DFT results

crystal, space group, system, functional, remark, result
monoclinic HfO₂, -, "Sn substitutional on Hf (Sn_Hf), defect charge q = 0, n_def = 1 × 10^20 cm^-3, orientation-averaged", r2SCAN + T-matrix and Boltzmann transport, this method missed its lab check; the host's anharmonic force constants fit less well than usual, lattice thermal conductivity at 200 K 19.6 W/(m K); lattice thermal conductivity at 400 K 9.13 W/(m K); lattice thermal conductivity at 600 K 6.16 W/(m K)
gas-phase bond cleavage in SnOI₂⁺ yielding neutral I and a rearranged isomer of SnOI⁺, -, -, ωB97M-V//ωB97X-D3(BJ), not checked against measurements, dissociation energy at 0 K 0.24 eV
Si dangling bond (three O back bonds) near the SiO₂/Si(001) interface (model 2), -, "2.6 Å into the amorphous SiO2 from interface 1, total charge 0, reaction: Si• + NH3 → Si-NH2 + H", r2SCAN + transition-state theory with a kT/h prefactor, "one path at one site in one model; the released atom ends up bonded, not free; an end point may not be fully relaxed; a higher saddle may be missing; more than one step, with one saddle converged; not checked against measurements", log10 of the zero-point-corrected forward rate per second (at 125 °C) 5.9; log10 of the zero-point-corrected forward rate per second (at 400 °C) 9.0
1/4 ML O on Cu(111), -, -, GGA-PBEsol, the added element's arrangement is assumed, work function 5.77 eV
MgO, -, "B–H defect pair (B_Mg–Hᵢ), charge state 0", r²SCAN, -, Bader charge of O (mean over 3 atoms 1.8 Å from the defect's centre) -1.66 e; Bader charge of O (mean over 3 atoms 2.4 Å from the defect's centre) -1.63 e; Bader charge of Mg (mean over 5 atoms 2.9 Å from the defect's centre) 1.66 e; Bader charge of Mg (mean over 3 atoms 3.0 Å from the defect's centre) 1.67 e; Bader charge of Mg (mean over 2 atoms 4.4 Å from the defect's centre) 1.66 e
amorphous InGaZnO4 (cooled at 270 K/ps), -, "O atom (bonded to 1 In and 2 Ga at 1.80 to 2.16 Å), defect-free, quenched sample 5", r2SCAN with semicore states, such values missed their lab check; a learned potential made the glass, quadrupole coupling C_Q of ¹⁷O 4.62 MHz
amorphous Al₂O₃ surface bearing 7.2 OH groups per nm², -, "reaction C2H5S* + H2 → EtSH + H* at a full inhibitor layer of ethanethiol (bound by EtSH + OH* → C2H5S* + H2O; 4.5 per nm²), 1.11 nm² surface unit cell, gas-phase pressure of 10 Pa", transition-state theory on ωB97M-V//r2SCAN+rVV10, "r2SCAN+rVV10 missed its lab check on layers' densities and losses; an approximate top, which may be no true saddle; one patch of a glass that a learned potential made; the slab has a lower form", Arrhenius activation energy of the reaction from the adsorbed state (250 °C) 1.66 eV; log10 of the rate constant of the reaction from the adsorbed state in s⁻¹ (250 °C) -6.1; log10 of the reverse rate constant in s⁻¹ (250 °C) 2.3; log10 of the reaction probability per collision (250 °C) -18.9
Ga dangling bond back-bonded to three N atoms near the interface of Si₃N₄ on the polar faces of GaN, -, "0.6 Å into the GaN from interface 1, the Ga face, (0001), of GaN against Si3N4, total charge +1, reaction: Ga-H + H on an anion → bare Ga + H2", r²SCAN, one path at one site in one model; only H's modes are counted; not checked against measurements, zero-point correction to the forward barrier (with hydrogen) -0.154 eV; zero-point correction to the forward barrier (with deuterium) -0.109 eV; zero-point correction to the reverse barrier (with hydrogen) -0.063 eV; zero-point correction to the reverse barrier (with deuterium) -0.045 eV; zero-point correction to the reaction energy (with hydrogen) -0.091 eV; zero-point correction to the reaction energy (with deuterium) -0.064 eV
amorphous InGaO_x (In/Ga = 1/2), -, "Ga atom (bonded to 4 O; to 5 O without the defect; 2.27 Å from the defect) at an O vacancy (charge 0; the missing O was bonded to 1 In and 3 Ga; nearest metals In at 1.8 Å, Ga at 1.9 Å, Ga at 2.3 Å, Ga at 2.3 Å and Ga at 3.2 Å)", HSE06 on r2SCAN geometries, such values missed their lab check; a learned potential made the glass, quadrupole coupling C_Q of ⁷¹Ga -18.7 MHz
gas-phase dissociative ionization e⁻ + HfCl(NMe2)2 → Hf(NMe2)2 + Cl⁺ + 2 e⁻, -, -, ωB97M-V//ωB97X-D3(BJ), not checked against measurements, thermochemical threshold energy at 0 K 18.13 eV
4H-SiC, P63mc, "Fe on Si's site, on the 2b site with 4 C neighbours at a mean 1.89 Å", DD-RSH-CAM, less sure for a partly filled d or f shell; this method missed its lab check, transition level above valence band (+1/0) 0.40 eV; transition level below conduction band (+1/0) 2.94 eV; transition level above valence band (0/-1) 0.88 eV; transition level below conduction band (0/-1) 2.45 eV
α-cristobalite SiO2(101) with 4.9 single silanols per nm², -, "reaction O-Mo(NMe2)3* → O-MoH(NMe2)2* + MeN=CH2 (β-hydride elimination; following O-H* + Mo(NMe2)4 → O-Mo(NMe2)3* + HNMe2; the grafted Mo is bonded to one O of the surface), 1.63 nm² cell", transition-state theory on ωB97M-V//r2SCAN+rVV10, not checked against measurements; the products lie above the transition state, log10 of the rate constant of crossing the barrier in s⁻¹ (100 °C) -2.2; log10 of the rate constant of crossing the barrier in s⁻¹ (200 °C) 0.9; log10 of the rate constant of crossing the barrier in s⁻¹ (300 °C) 2.9; log10 of the rate constant of crossing the barrier in s⁻¹ (400 °C) 4.4
gas-phase reaction BCl2(NHEt) → BHCl2 + HN=CHMe, -, -, r2SCAN-D4//PBE0-D3(BJ), not checked against measurements, reaction enthalpy at 298 K 226.0 kJ/mol
amorphous In-Ga-Zn oxide (In:Ga:Zn = 3:1:2), -, "Zn atom (bonded to 4 O at 1.94 to 2.03 Å), defect-free, quenched sample 1", HSE06 on r2SCAN geometries, such values missed their lab check; a learned potential made the glass, quadrupole coupling C_Q of ⁶⁷Zn 12.1 MHz
electron ionization of gaseous C₃F₆ with neutral loss of C₂F₃ to leave CF₃⁺ and 2 free electrons, -, parent molecule: hexafluoropropene, ωB97M-V//ωB97X-D3(BJ), -, thermochemical threshold energy at 0 K 13.69 eV
oxygen vacancy in 1:3:2 amorphous In-Ga-Zn oxide (In:Ga:Zn cation ratio), -, -, HISS, a learned potential made the glass; not checked against measurements, "standard deviation over sites of the lowest single-hop barrier (charge +2, the vacancy moves) 0.38 eV"
a-Si₃N₄ with 4.3 NH₂/nm² and 4.3 NH/nm², -, "imidazole adsorbed, slab cell with a surface area of 1.16 nm²", rev-vdW-DF2//r2SCAN+rVV10, not checked against measurements; one patch of a glass that a learned potential made; the slab has a lower form, molecular adsorption energy (negative if bound) -0.90 eV
gaseous GeClBr2, -, name: dibromochlorogermyl radical, ωB97X-D3(BJ), -, harmonic wavenumber (mode 1 of 6 in ascending order) 89 cm-1; harmonic wavenumber (mode 2 of 6 in ascending order) 112 cm-1; harmonic wavenumber (mode 3 of 6 in ascending order) 140 cm-1; harmonic wavenumber (mode 4 of 6 in ascending order) 288 cm-1; harmonic wavenumber (mode 5 of 6 in ascending order) 335 cm-1; harmonic wavenumber (mode 6 of 6 in ascending order) 431 cm-1
amorphous In-Ga oxide (In:Ga = 1:5), -, "O atom (bonded to 3 Ga; 3.63 Å from the defect) at interstitial H (charge -1; as a hydroxyl; nearest metals Ga at 2.6 Å, Ga at 2.6 Å, Ga at 2.7 Å, Ga at 2.8 Å and Ga at 2.8 Å)", r²SCAN, "not checked against measurements; a learned potential made the glass; metals trap two of the electrons, and in HSE06 such forms are almost never as stable as charge +1; includes a lasting rearrangement of the glass; without the cell's charged background, about 0.2 eV higher per unit of positive charge; with the core hole its sign may differ", initial-state O 1s binding-energy shift (relative to its element's mean in the defect-free film) 0.58 eV; initial-state O 1s binding-energy shift (relative to the same atom without the defect) -0.16 eV
"fluorinated bixbyite In2O3(111), with 3.4 F per nm²", -, "reaction In(HCOO)* + 2 F* → In vacancy + InF2(HCOO)(g) at a top In atom (originally bonded to 3 O and 3 F), 1.78 nm² cell", HSE06-D3(BJ)//r2SCAN+rVV10, not checked against measurements; a state may be metastable, desorption energy of the etch product 5.67 eV
gas-phase dissociative electron attachment e⁻ + GaCl2(OiPr) → GaCl(OiPr) + Cl⁻, -, -, ωB97M-V//ωB97X-D3(BJ), not checked against measurements, thermochemical threshold energy at 0 K 0.62 eV
pristine Co(0001), -, "inhibitor layer of ethanol (bound by EtOH → C2H5O* + ½ H2), 0.7 molecules per nm² in a 1.47 nm² surface cell", r2SCAN+rVV10, -, mean length of the O-Co bonds to the surface 1.97 Å; mean Bader charge of a molecule's largest adsorbed fragment -0.57 e; change in the cell's dipole moment from the uninhibited surface (positive if its positive end points outward) 0.40 e Å
C, Fd-3m, "in compression along [111], other stresses relaxed", r²SCAN, on a k-mesh that may miss the band edges, computed band gap (at 22% compressive strain) 0.85 eV; computed band gap (at 24% compressive strain) 0.58 eV; computed band gap (at 26% compressive strain) 0.45 eV; computed band gap (at 27.2% compressive strain) 0.19 eV; computed band gap (at 27.7% compressive strain) 0.05 eV; computed band gap (at 28% compressive strain) 0.00 eV
CH₃CO* + O* → CH₂CO* + OH* on Ir(111), -, -, r2SCAN+rVV10//rev-vdW-DF2, "the same calculation in rev-vdW-DF2 missed its lab check; the barrier may be too low, as DFT didn't follow the whole path", activation barrier from the separately adsorbed reactants 1.29 eV
interstitial O in a stack of monoclinic HfO2(010) between TiN(001) electrodes with 3.7 more O per nm², -, "10.4 Å from the electrode's outer plane at interface 1, in the monoclinic HfO2, 9.4×10¹³ per cm²", LAK, one site in one model; the defect moves or rebonds away from this site, charge state at the electrode's Fermi level -2 e; number of Bader electrons that the electrode gains from the defect -0.87; Bader charge of the O atom -1.34 e
the gas-phase dissociation AlH(NMe2)2 → AlH(NMe2) + NMe2, -, -, CCSD(T)//ωB97X-D3(BJ), not checked against measurements, bond dissociation energy at 0 K 3.97 eV
bare Ta(110), -, "reaction Ru(dmbd)(CO)3 → Ru(dmbd)(CO)2* + CO* (dissociative adsorption; dmbd = 2,3-dimethylbutadiene), 1.23 nm² cell", r2SCAN+rVV10, -, Bader charge of the reacting Ru atom at the transition state 0.59 e; Bader charge of the reacting C atom at the transition state -0.08 e
"oxygen-deficient tetragonal ZrO₂ (P42/nmc), 3.12% of O sites vacant with no charge compensation", -, "Zr₃₂O₆₂ supercell in its lowest-energy orientation, clamped to the 0% biaxially strained (001) plane of the polar phase", r2SCAN+rVV10, -, mean Bader charge of Zr 2.62 e; mean Bader charge of O -1.35 e
polar orthorhombic (Pca21) HfO₂ with Ba on 3.12% of the cation sites and compensating vacancies on 1.56% of the O sites, -, "film orientation (001), +3% biaxial strain, Hf₃₁BaO₆₃ simulation cell, one quasi-random structure", DFT-LDA, not checked against measurements, mean static permittivity (at fixed strain) 25.5; static permittivity normal to the film (at fixed strain) 25.5; mean optical permittivity 5.12; static permittivity along the long axis a (at fixed strain) 21.8; static permittivity along b (at fixed strain) 29.0; static permittivity along the polar axis c (at fixed strain) 25.5
Y3Tl5, Cmcm, "r2SCAN structure, axes b < a < c", HSE06 + Boltzmann transport with a constant mean free path, not checked against measurements, "transverse orbital magnetoresistance Δρ/ρ (averaged over three axes, with field times mean free path at 100 T nm) 4.8 %; transverse orbital magnetoresistance Δρ/ρ (averaged over three axes, with field times mean free path at 1000 T nm) 79 %; longitudinal orbital magnetoresistance Δρ/ρ (averaged over three axes, with field times mean free path at 100 T nm) 2.1 %; longitudinal orbital magnetoresistance Δρ/ρ (averaged over three axes, with field times mean free path at 1000 T nm) 24 %"
the gas-phase dissociative electron attachment e⁻ + Ti(NH2) → Ti + NH2⁻, -, -, PBE0-D3(BJ)//ωB97X-D3(BJ), not checked against measurements; a ground state's spin is unsure, thermochemical threshold energy at 0 K 3.09 eV
AlN(0001) with 0.75 ML NH₂ + 0.25 ML NH₃ on the surface Al atoms, -, "reaction N-H* + Ru(EtCp)(NC4H4) → N-Ru(EtCp)* + pyrrole (Ru(EtCp)(NC4H4) = (ethylcyclopentadienyl)(pyrrolyl)ruthenium), 1.00 nm² surface unit cell, gas-phase pressure of 10 Pa", transition-state theory on optB88-vdW//r2SCAN+rVV10, r2SCAN+rVV10 missed its lab check on sticking probabilities; a higher saddle may lie on the way; other bonds change too; the polar slab has an unscreened field, "log10 of the net rate per site in s⁻¹, ignoring competing reactions (150 °C) -14.2; log10 of the net rate per site in s⁻¹, ignoring competing reactions (250 °C) -11.6; log10 of the net rate per site in s⁻¹, ignoring competing reactions (350 °C) -9.7; log10 of the net rate per site in s⁻¹, ignoring competing reactions (450 °C) -8.4"